Cd2BeO3 (space group Cmc21, no. 36), point defect Be_i, at the chemical potential limit most favorable to the defect by r2SCAN with HSE06 band edges (remark: further charges may be stable) → formation energy with Fermi level at valence band top (charge +1) 0.32 eV